Calculated properties

crystal & symmetry & system & method & remark & result \\
\hline
the product complex of the gas-phase protolysis Ir(CH3O)F5 + CH3OH → Ir(CH3O)2F4 + HF & - & quartet & r2SCAN-D4//ωB97X-D3(BJ) & not checked against measurements; strong spin-orbit coupling is left out & enthalpy relative to the separated reactants at 298 K -73.2 kJ/mol \\
tantalum carbide & Fm-3m & in shear on (110) along [1-10], other stresses relaxed & RPBE & the same calculation in r2SCAN missed its lab check; in r2SCAN an instability sets in before the peak & ideal shear strength τ_max (first peak of true stress vs. strain) 34.8 GPa \\
gaseous ClCO & - & name: chloroformyl radical & binary-encounter-Bethe (BEB) theory on G0W0 levels//ωB97X-D3(BJ) & this method missed its lab check & σ_max (total electron-impact ionization) 6.20 Å² \\
amorphous InGaZnO_x (In/Ga/Zn molar ratio 5/1/6) & - & Ga atom (bonded to 4 O; 3.09 Å from the defect) at interstitial H (charge -1; as a hydroxyl; nearest metals Zn at 2.4 Å, Zn at 2.4 Å, In at 2.6 Å, In at 2.7 Å and Ga at 3.1 Å) & r2SCAN & not checked against measurements; a learned potential made the glass; it may ionize in a larger cell; metals trap two of the electrons, and in HSE06 such forms are almost never as stable as charge +1; without the cell's charged background, about 0.2 eV higher per unit of positive charge; with the core hole its sign may differ & initial-state Ga 1s binding energy relative to the average for gallium in the defect-free film 0.01 eV; defect-induced initial-state shift in the Ga 1s binding energy of the same atom 0.02 eV \\
substitutional Cl at the O site in low-density amorphous InGaZnO₄ (ρ = 5.24 g/cm³) & - & mean over sites & HSE06 (relaxed in HSE06) & a learned potential made the glass; not checked against measurements; some of its traps are shallow in r2SCAN, and may ionise in a larger cell & (+1/-1) defect level below the bottom of the conduction band -0.47 eV \\
palladium & Fm-3m & bound vacancy–bromine pair, Br next to 12 Pd & r2SCAN+rVV10 on rescaled r2SCAN geometries & not checked against measurements; run without spin, though r2SCAN would give the crystal moments; the small cell strains the interstitial, raising its energy & binding energy of interstitial bromine to the vacancy excluding ZPE (positive for attraction) 4.25 eV; Br–vacancy binding energy (relative to interstitial Br, positive for attraction, with r2SCAN ZPE correction) 4.28 eV \\
the reaction O2* → 2 O* on Ir(111) precovered with 1.9 (Cp) per nm² & - & 1.61 nm² cell & harmonic transition-state theory on r2SCAN+rVV10//rev-vdW-DF2 & the same calculation in rev-vdW-DF2 missed its lab check on clean surfaces' barriers; the layer has a lower arrangement that the search missed & common logarithm of the rate constant of the back reaction in s⁻¹ per site, at 300 °C and unit coverages -9.7 \\
magnesium oxide & Fm-3m & Li(Mg)–Li(Mg) center, in its lowest form at each charge & r2SCAN & the pair may not be bound; not checked against measurements & relaxation volume in charge state -2 with the Fermi level at the valence band maximum 2.0 Å³; relaxation volume in charge state -2 with the Fermi level at the conduction band minimum -17.6 Å³; lowest (most negative or least positive) strain derivative of the formation energy among defect orientations, (001) biaxial tension, charge state -2, Fermi level at the valence band maximum -33 meV/%; biaxial strain coefficient of the defect formation energy ((001) plane, tensile positive), highest value over all orientations, charge state -2, Fermi energy at the valence-band edge -27 meV/%; strain sensitivity of the defect formation energy under [110] uniaxial tensile stress, signed minimum over orientations (q = -2, Fermi level at VBM) -15 meV/%; max. dE_f/dε over orientations (uniaxial stress ∥ [110], tensile ε > 0, q = -2, EF = E_VBM) -13 meV/% \\
a-Ga-Zn-O (cation ratio Ga:Zn = 1:2) & - & O atom (neighbours Zn at 1.82 Å (which has 3 O), Zn at 1.93 Å (4 O), Zn at 1.95 Å (5 O); 3.61 Å from the defect) at an O vacancy (charge +2; the missing O was bonded to 2 Ga and 2 Zn; nearest metals Zn at 2.1 Å, Ga at 2.5 Å, Ga at 2.6 Å, Ga at 2.6 Å and Zn at 2.7 Å) & r2SCAN & such values missed their lab check; a learned potential made the glass; the sign means little, as η is near 1 & electric quadrupole coupling constant C_Q of the O-17 nucleus 4.13 MHz; asymmetry parameter of the nuclear quadrupole interaction 0.97 \\
reaction Ti(N(CH3)2)2Cl2* → Ti(N(CH3)2)2Cl* + Cl* on Si-terminated C54-TiSi2(111) precovered with 7.3 CH3 per nm² & - & 1.36 nm² cell & r2SCAN+rVV10//rev-vdW-DF2 & the same calculation in rev-vdW-DF2 missed its lab check on clean surfaces' barriers; the layer has a lower arrangement that the search missed; the surface itself rearranges; counts from the reactant's rearranged layer; the top may be too high, as its layer is in a higher form than the reactant's; may include a further rebuilding of the surface; it binds differently on the clean surface & coverage-induced shift of the transition-state energy from its clean-surface value, both relative to the gas phase 2.13 eV \\
titanium monosilicide & Pnma & bromine hopping between interstitial positions, at rest Br takes a site of Si and pushes that atom out & r2SCAN & not checked against measurements; the lowest interstitial has a host atom off its site, which may take a high barrier to reach; in the undisturbed crystal it would dissolve less, bind to vacancies more strongly and perhaps move faster; the small cell strains the interstitial, raising its energy; the small cell strains the saddle, raising its energy; reaching this path from the most stable site may cost more & Em (3D diffusion, without ZPE) 1.78 eV; ZPE-corrected migration barrier for 3D diffusion 1.77 eV \\
splitting in aqueous solution, by the F⁻ anion with the NH₄⁺ cation, of the Si–N bond in the Si(NH₂)F₂-NHSiH₃ cluster used to model silicon nitride & - & 3 further explicit waters, etchant at 1 mol/L, its parts already together, associative path & ωB97M-V/C-PCM//B3LYP-D4 & this method missed its lab check; probably overstates the barrier, as another protonated group would leave first; ωB97M-V's Si-N barriers are far below those from measured etch rates & Gibbs free energy barrier at 25 °C (largest rise from the reactants or any preceding minimum) 37.7 kJ/mol; log10 of the per-bond transition state theory rate in s⁻¹ at 25 °C with 1 M preformed etchant complex 6.2 \\
diffusion of Mg along the coincidence interface between Rh(111) and Ti-terminated TiN(111) & - & matched at 16:13 surface cells, rotated by 13.9°, TiN strained by -0.4% and -0.4% & r2SCAN & this method missed its lab check; an idealized interface & relative energy of substitutional Mg, referenced to the most stable Mg state there 0.00 eV \\
alpha-alumina & R-3c & Hᵢ–Ga(Al) center, net spin 0 μB at charge +1 and 1 μB at charge 0, in a metastable form at charge 0 & HISS & one charge is never the lowest (negative U); such values missed their lab check & E_abs for electron photoemission to the conduction band from q = 0 (vertical) 3.79 eV; Eem for hole capture at q = 0 (vertical, if radiative) 5.66 eV \\
wurtzite aluminum nitride & P6₃mc & O(N)–Ga(Al) center, charge 0, spin 1/2, about Cs symmetry, nucleus: Al with 4 N at 1.87 to 1.90 Å, 3.09 Å from the atom with the most spin, mean of 2 alike & DD-PBE0 on HSE06 geometries & this charge is never the stable one & quadrupole coupling constant CQ(²⁷Al) 2.00 MHz; Voronoi spin population of the atom 0.010 electrons \\
clean (100) facet of the cubic polymorph of TaN (distorted structure) & - & O atom (in CH3O; bonded to C, and to Ta of the surface) of reacted SiMe3(OMe) (split into C3H9Si (on N) and CH3O (on Ta)), coverage 0.65 per nm² & RPBE ΔSCF on r2SCAN+rVV10 geometries & its lab check passed, but had no case like this; the thin slab distorts; the surface is metastable, as it has a lower form; the slab is probably too thin, so it may be 0.4 eV off; other products may be lower & O 1s core-level binding energy relative to EF (calibrated against one experimental peak) 531.52 eV \\
a-In-Zn-O (cation ratio In:Zn = 1:2) & - & O atom (bonded to 4 Zn; 2.78 Å from the defect) at interstitial H (charge +1; as a hydroxyl; nearest metals Zn at 2.4 Å, Zn at 2.5 Å, Zn at 2.6 Å, Zn at 2.7 Å and In at 2.7 Å) & HSE06 on r2SCAN geometries & such values missed their lab check; a learned potential made the glass & electric quadrupole coupling constant C_Q of the O-17 nucleus 4.67 MHz \\
otherwise clean (10-10)-oriented GaN surface & - & reaction GaCl3(g) + NH2* → NH(GaCl2)* + HCl(g) (exchange with a surface group; the two bonds swap partners) at a surface Ga atom, a neighbouring N bears H, 1.32 nm² cell & ωB97M-V//r2SCAN+rVV10 & not checked against measurements & adsorption energy prior to reaction, negative for binding -2.87 eV \\
reaction HfCp(NH)* + H* → Hf(NH)* + CpH* on Hf/N-terminated HfN(100) & - & - & optB88-vdW//rev-vdW-DF2 & this method puts whole depositions too far uphill & ΔEr (each adsorbed species calculated separately) 1.57 eV \\
amorphous InGaZnO_x (In/Ga/Zn molar ratio 2/3/1) & - & O atom (bonded to 1 In, 1 Ga and 1 Zn; to 1 In, 1 Ga and 2 Zn without the defect; 3.98 Å from the defect) at interstitial H (charge +1; as a hydroxyl; nearest metals Ga at 2.5 Å, Zn at 2.6 Å, Zn at 2.8 Å, In at 2.9 Å and In at 2.9 Å) & LAK on r2SCAN geometries & such values missed their lab check; a learned potential made the glass & electric quadrupole coupling constant C_Q of the O-17 nucleus 4.58 MHz \\
(Na, Y)-codoped ZnO in the rocksalt structure (16.7% and 16.7% of cation sites, respectively) & - & stress-free, one quasi-random Zn32Na8Y8O48 cell & r2SCAN & the same calculation in r2SCAN+rVV10 missed its lab check & relative energy with respect to the wurtzite phase 6.4 meV per formula unit \\
N on O's site near the interface of amorphous Al2O3 on amorphous InGaZnO4 & - & 1.8 Å into the amorphous InGaZnO4 from interface 2, at a site bonded to 2 In + 2 Zn & HSE06 & one site in one model; a metastable level; this method missed its lab check & thermodynamic transition level ε(0/-1) relative to the valence band maximum of amorphous Al₂O₃ 1.49 eV; depth of the (0/-1) defect level below the conduction band edge of amorphous Al₂O₃ 3.94 eV \\
zinc-blende gallium arsenide & - & Wᵢ, net spin 1 μB at charge +1 and 0 μB at charge 0 & DD-r2SCAN & such values missed their lab check & emission FWHM at 0 K for electron capture in charge state +1 0.11 eV; emission FWHM at 0 K for hole capture in charge state 0 0.12 eV \\
HNMe2 adsorbed on graphite(0001) & - & coverage 0.77 per nm², intact & r2SCAN+rVV10 & - & net QTAIM charge of the adsorbate 0.01 e; adsorbate-induced work-function shift, Δφ -0.29 eV \\
low-cristobalite SiO₂(101) covered with NH₂ at an areal density of 4.9 nm⁻² & - & adsorbed product of the step N-H* + AlCl3 → N-AlCl2* + HCl, coverage 0.61 per nm² & r2SCAN on r2SCAN+rVV10 geometries & one of several forms of this termination; the surface is metastable, as it has a lower form; the product may have lower forms & E_vac(with adsorbate) − E_vac(without adsorbate) 1.10 eV \\
OH-terminated m-ZrO₂(-111) (4.5 bridging OH nm⁻²) & - & C atom (bonded to 2 H, C and Ru) of intact adsorbed RuCpEt(CO)2, coverage 0.75 per nm² & r2SCAN ΔSCF on r2SCAN+rVV10 geometries & its lab check passed, but had no case like this & C 1s BE (vs. E_vac of the adsorbate-free surface, one-point calibration to experiment) 289.30 eV \\
bare TiN(100) surface & - & one impact of a neutral 35 eV Ar atom, incident along the normal, aimed at a point 0.1 Å from the highest Ti atom, on a line that passes 0.10 Å from Ti 0.2 Å below the top and 0.10 Å from N 2.2 Å below the top, slab at 0 K, depths below the host's highest atom, negative above it & r2SCAN molecular dynamics & one trajectory, not a mean & rise in potential energy 160.6 fs into the simulation 13.29 eV; rise in potential energy 454.2 fs into the simulation 7.09 eV \\
amorphous InGaZnO_x (In/Ga/Zn molar ratio 2/1/2) & - & O atom (bonded to 2 In, 1 Ga and 1 Zn; 3.90 Å from the defect) at an O vacancy holding two H (charge +2; as one H on metal and a hydroxyl; the missing O was bonded to 2 In and 1 Zn; nearest metals In at 1.8 Å, Zn at 2.5 Å, Zn at 2.7 Å, In at 2.8 Å and Zn at 3.2 Å) & r2SCAN & not checked against measurements; a learned potential made the glass; the structure isn't a minimum in HSE06; includes a lasting rearrangement of the glass; without the cell's charged background, about 0.2 eV higher per unit of positive charge; with the core hole its sign may differ & initial-state O 1s binding energy relative to the average for oxygen in the defect-free film 0.25 eV; defect-induced initial-state shift in the O 1s binding energy of the same atom -0.24 eV \\
amorphous Ga-Zn oxide (Ga:Zn = 5:1) & - & Ga atom (bonded to 4 O at 1.80 to 1.89 Å) (the highest in coupling of 3 such), defect-free, quenched sample 5 & r2SCAN & such values missed their lab check; a learned potential made the glass & quadrupole interaction constant C_Q of the ⁷¹Ga nucleus -13.8 MHz; asymmetry parameter of the nuclear quadrupole interaction 0.86 \\
amorphous In-Zn oxide (In:Zn = 2:1) & - & O atom (bonded to 3 In and 1 Zn at 2.04 to 2.24 Å), defect-free, quenched sample 8 & r2SCAN & such values missed their lab check; a learned potential made the glass & electric quadrupole coupling constant C_Q of the O-17 nucleus 1.37 MHz; asymmetry parameter of the nuclear quadrupole interaction 0.59 \\
Si in place of Hf at the (011) twin boundary in m-HfO₂ & - & charge 0, one solute atom per 1.13 nm² & HSE06 & not checked against measurements & lowest segregation energy, referenced to a substitutional site in bulk HfO₂ (negative values favour segregation) -2.13 eV \\
Os & P63/mmc & Cr migration by the vacancy mechanism, on Os's site, paired with a vacancy of Os & optB86b-vdW on r2SCAN geometries & - & magnetic moment of Cr at the transition state 0 μ_B \\